1. 4H-SiC in P63mc, Ga on Si's site next to P on Si's site, 4H polytype, charge 0, on the Si site with 4 C at 1.89 to 1.90 Å and the Si site with 4 C at 1.88 to 1.89 Å, atom: P with 4 C at 1.78 to 1.83 Å, part of the defect: r²SCAN ΔSCF (remark: such values missed their lab check, which had only other elements) core-level P 2p binding-energy shift (relative to P on Si's site at charge +1) -0.49 eV, initial-state part of the P 2p shift (relative to P on Si's site at charge +1) -0.50 eV, final-state (screening) part of the P 2p shift (relative to P on Si's site at charge +1) 0.01 eV
2. zircon-type hafnium silicate, pair made of phosphorus replacing silicon and phosphorus replacing silicon, charge 0, atom: P with 4 O at 1.54 to 1.55 Å, part of the defect: r²SCAN ΔSCF (remark: such values missed their lab check, which had only other elements) core-level P 2p binding-energy shift (relative to P on Si's site at charge +1) -0.29 eV, initial-state part of the P 2p shift (relative to P on Si's site at charge +1) -0.29 eV, final-state (screening) part of the P 2p shift (relative to P on Si's site at charge +1) 0.00 eV